formula & space group & case & theory & remark & result \\
\hline
SnPbGeSi & Pmm2, No. 25 & under biaxial strain of +3% in the (001) plane, other dimensions fixed & SCAN & - & density of electronic states g(E) within roughly 0.4 eV on either side of the Fermi level 0.104 states/eV per atom \\
Nb$_2$MoO$_6$ & P4$_2$/mnm, No. 136 & -2.25% [001] uniaxial strain & GGA-PBEsol & - & density of electronic states g(E) within roughly 0.4 eV on either side of the Fermi level 0.385 states/eV per atom; ΔE vs. the undeformed cell 6.010 meV per atom; σ$_{uniaxial}$ (tensile > 0) -7.418 GPa \\
W3ReSe8 & P-6m2 & at a pressure of 4.5 GPa & rVV10 & - & density of electronic states g(E) within roughly 0.4 eV on either side of the Fermi level 0.260 states/eV per atom \\
NbPt$_3$S$_6$Se$_2$ & P2/m, No. 10 & under biaxial strain of -3% in the (100) plane & optB88-vdW & doubtful & density of electronic states g(E) within roughly 0.4 eV on either side of the Fermi level 0.333 states/eV per atom; ΔE vs. the undeformed cell 16.17 meV per atom \\